Formula & Symmetry & System & Theory & E(ε) − E(0) [meV/atom] & avg. in-plane stress (+ = tension) [GPa] \\
\hline
Ga$_{2}$Cu$_{9}$Au & P3m1 & +1.6% biaxial strain in the (0001) plane, other dimensions held & PET-OMAD-S (machine-learned potential) & 6.112 & 4.570 \\